[r2SCAN+rVV10] O vacancy near the a-Al2O3/SnO(001) interface, 1.1 Å into the amorphous Al2O3 from interface 1, total charge +2, reaction: H in the O vacancy + H on a nearby anion → the vacancy + H2 (remark: one path at one site in one model; the products have a lower arrangement; only H's modes are counted, with one too many at the saddle; not checked against measurements): ZPE correction to the forward barrier (H) = -0.063 eV, ΔZPE of the forward barrier for D = -0.044 eV, ZPVE correction to the reverse reaction barrier with H = 0.064 eV, ZPVE correction to the reverse reaction barrier with D = 0.045 eV, ZPE correction to the reaction energy (H) = -0.127 eV, ZPE correction to the reaction energy (D) = -0.090 eV
[DFT (r2SCAN)] regular near-interface Si–Si bond in SiO2/Si(001) model 2, 1.9 Å into the Si from interface 1, total charge 0, reaction: Si-Si + HF → Si-F + H-Si (remark: one path at one site in one model; an end point may not be fully relaxed; the reactants have a lower arrangement; only H's modes are counted; not checked against measurements): ZPE correction to the forward barrier (H) = -0.148 eV, ΔZPE of the forward barrier for D = -0.105 eV, ZPVE correction to the reverse reaction barrier with H = -0.084 eV, ZPVE correction to the reverse reaction barrier with D = -0.060 eV, ZPE correction to the reaction energy (H) = -0.063 eV, ZPE correction to the reaction energy (D) = -0.045 eV
[DFT (r2SCAN)] near-interface Si dangling bond with three C back-bonds at nitrided SiO2 on polar-face 4H-SiC, 0.7 Å into the 4H-SiC from interface 1, the Si face, (0001), of 4H-SiC against nitrided SiO2, total charge 0, reaction: Si• + HCl → Si-Cl + H (remark: one path at one site in one model; only H's modes are counted, with one too many at the saddle; not checked against measurements): ZPE correction to the forward barrier (H) = -0.083 eV, ΔZPE of the forward barrier for D = -0.059 eV, ZPVE correction to the reverse reaction barrier with H = 0.069 eV, ZPVE correction to the reverse reaction barrier with D = 0.049 eV, ZPE correction to the reaction energy (H) = -0.152 eV, ZPE correction to the reaction energy (D) = -0.108 eV
[DFT (r2SCAN)] V_O near the m-HfO2(001)/a-SiO2 interface, 0.5 Å into the monoclinic HfO2 from interface 2, total charge 0, reaction: the O vacancy + H2 → 2 H on its cations (remark: one path at one site in one model; the start is hardly a minimum; only H's modes are counted, with one too many at the saddle; not checked against measurements): ZPE correction to the forward barrier (H) = 0.018 eV, ΔZPE of the forward barrier for D = 0.013 eV, ZPVE correction to the reverse reaction barrier with H = 0.077 eV, ZPVE correction to the reverse reaction barrier with D = 0.054 eV, ZPE correction to the reaction energy (H) = -0.059 eV, ZPE correction to the reaction energy (D) = -0.042 eV
[DFT (r2SCAN)] C3≡Si• dangling bond near the Al2O3/4H-SiC(0001) interface, 0.9 Å into the 4H-SiC from interface 1, the Si face, (0001), of 4H-SiC against Al2O3, total charge 0, reaction: Si-H → bare Si + H on a nearby anion (remark: one path at one site in one model; only H's modes are counted; the same calculation in HSE06 missed its lab check): ZPE correction to the forward barrier (H) = -0.087 eV, ΔZPE of the forward barrier for D = -0.062 eV, ZPVE correction to the reverse reaction barrier with H = -0.135 eV, ZPVE correction to the reverse reaction barrier with D = -0.095 eV, ZPE correction to the reaction energy (H) = 0.048 eV, ZPE correction to the reaction energy (D) = 0.034 eV
[DFT (r2SCAN)] N(Si)2 dangling-bond defect near the interfaces of Si3N4 with the polar faces of Al0.25Ga0.75N, 4.8 Å into the amorphous Si3N4 from interface 2, the N face, (000-1), of Al0.25Ga0.75N against Si3N4, total charge 0, reaction: N-H + H′2 → N-H′ + HH′ (remark: one path at one site in one model; more than one step, with one saddle converged; HSE06 and r2SCAN have different tops; only H's modes are counted; not checked against measurements): ZPE correction to the forward barrier (H) = -0.083 eV, ΔZPE of the forward barrier for D = -0.059 eV, ZPVE correction to the reverse reaction barrier with H = -0.084 eV, ZPVE correction to the reverse reaction barrier with D = -0.059 eV, ZPE correction to the reaction energy (H) = 0.001 eV, ZPE correction to the reaction energy (D) = 0.000 eV
[DFT (r2SCAN)] a Ga dangling bond (backed by three As) near the interface of Al2O3 on In0.5Ga0.5As(110), 1.2 Å into the In0.5Ga0.5As from interface 1, the upper (110) face of In0.5Ga0.5As against Al2O3, total charge +1, reaction: Ga-H + H in a bond of the channel → bare Ga + H2 (remark: one path at one site in one model; the bonds that change differ from those named; the reactants have a lower arrangement; only H's modes are counted; not checked against measurements): ZPE correction to the forward barrier (H) = -0.069 eV, ΔZPE of the forward barrier for D = -0.049 eV, ZPVE correction to the reverse reaction barrier with H = -0.067 eV, ZPVE correction to the reverse reaction barrier with D = -0.047 eV, ZPE correction to the reaction energy (H) = -0.002 eV, ZPE correction to the reaction energy (D) = -0.002 eV